Computed values

Formula; Space group; Case; Method; Result
Co2Al2Ga; P-3m1, trigonal; -; PBEsol+DMFT; "largest lasting moment of a d shell in the paramagnet 0.187 μB; largest instantaneous moment of a d shell 1.355 μB; mass enhancement of the quasiparticles 1.353"
ordered MnFe2Sn0.5Si0.5; P4/nmm, tetragonal; superlattice, 2/2 stacking; PBEsol+DMFT; "largest lasting moment of a d shell in the paramagnet 2.991 μB; largest instantaneous moment of a d shell 3.264 μB"
Mo2BC2; Imm2, orthorhombic; -; PBEsol+DMFT; "largest lasting moment of a d shell in the paramagnet 0.142 μB; largest instantaneous moment of a d shell 1.728 μB; mass enhancement of the quasiparticles 1.118"
Fe2CoNi2Ir7; Cmmm, orthorhombic; superlattice, 1/1 stacking; PBEsol+DMFT; "largest lasting moment of a d shell in the paramagnet 1.411 μB; largest instantaneous moment of a d shell 2.241 μB; mass enhancement of the quasiparticles 1.886"
Cr2C (dichromium carbide); I4/mcm, tetragonal; -; PBEsol+DMFT; "largest lasting moment of a d shell in the paramagnet 0.207 μB; largest instantaneous moment of a d shell 1.887 μB; mass enhancement of the quasiparticles 1.249"
HfVSe4; P-3m1, trigonal; superlattice, 1/1 stacking; PBEsol+DMFT; "largest lasting moment of a d shell in the paramagnet 0.983 μB; largest instantaneous moment of a d shell 2.008 μB; mass enhancement of the quasiparticles 1.889"
Hf3Zr3MnInBi; P-6, hexagonal; superlattice, 1/1 stacking; PBEsol+DMFT; "largest lasting moment of a d shell in the paramagnet 0.427 μB; largest instantaneous moment of a d shell 2.066 μB; mass enhancement of the quasiparticles 1.090"
A15 Nb3Pt; Pm-3n, cubic; -; PBEsol+DMFT; "largest lasting moment of a d shell in the paramagnet 0.152 μB; largest instantaneous moment of a d shell 1.736 μB; mass enhancement of the quasiparticles 1.128"
Fe2InS2; I4/mmm, tetragonal; -; PBEsol+DMFT; "largest lasting moment of a d shell in the paramagnet 0.184 μB; largest instantaneous moment of a d shell 1.787 μB; mass enhancement of the quasiparticles 1.321"
TaTiSi; P4/nbm, tetragonal; superlattice, 2/2 stacking; PBEsol+DMFT; "largest lasting moment of a d shell in the paramagnet 0.102 μB; largest instantaneous moment of a d shell 1.632 μB; mass enhancement of the quasiparticles 1.098"
CrFeNi8; P4/m; 1 + 1 superlattice; PBEsol+DMFT; "largest lasting moment of a d shell in the paramagnet 2.394 μB; largest instantaneous moment of a d shell 3.013 μB"
ordered Ti0.75Hf0.25; P6_3/mmc, hexagonal; -; PBEsol+DMFT; "largest lasting moment of a d shell in the paramagnet 0.157 μB; largest instantaneous moment of a d shell 1.661 μB; mass enhancement of the quasiparticles 1.184"
Mn5Fe; Cmmm, orthorhombic; -; PBEsol+DMFT; "largest lasting moment of a d shell in the paramagnet 0.742 μB; largest instantaneous moment of a d shell 2.178 μB; mass enhancement of the quasiparticles 1.895"
CrIrCo; P21/m; -; PBEsol+DMFT; "largest lasting moment of a d shell in the paramagnet 0.227 μB; largest instantaneous moment of a d shell 2.042 μB; mass enhancement of the quasiparticles 1.371"
VWB4; Pmma, orthorhombic; superlattice, 2/2 stacking; PBEsol+DMFT; "largest lasting moment of a d shell in the paramagnet 0.220 μB; largest instantaneous moment of a d shell 1.800 μB; mass enhancement of the quasiparticles 1.154"
TiCo; Pm-3m, cubic; -; PBEsol+DMFT; "largest lasting moment of a d shell in the paramagnet 0.428 μB; largest instantaneous moment of a d shell 1.623 μB; mass enhancement of the quasiparticles 1.596"